Simulation summary

crystal  system  method  remark  result
extra In atom at an interstitial site near the amorphous Al2O3/amorphous InGaZn4O7 interface  1.6 Å into the amorphous InGaZn4O7 from interface 2, bonded to 5 O at charge +3, bonded to 4 O + 1 Zn at charge +1  DFT (r2SCAN)  one site in one model; one charge is only metastable; the glass itself may hold the carrier; includes a wider rearrangement of the stack; the defect moves or rebonds away from this site; not converged with the cell's size; its depth differs with its charge; the same calculation in HSE06 missed its lab check  defect level (+3/+2) above EV of a-InGaZn4O7 1.93 eV; defect level (+3/+1) above EV of a-InGaZn4O7 1.65 eV
extra Ag atom at an interstitial site near the amorphous HfO2/amorphous InGaZn4O7 interface  3.7 Å into the amorphous InGaZn4O7 from interface 2, bonded to 4 O at charge +5, bonded to 3 O + 3 Zn at charge +1  HISS  one site in one model; includes a wider rearrangement of the stack; involves a charge at which the stack's own anions bond to each other; the defect moves or rebonds away from this site; its depth differs with its charge  defect level (+3/+1) above EV of a-InGaZn4O7 1.53 eV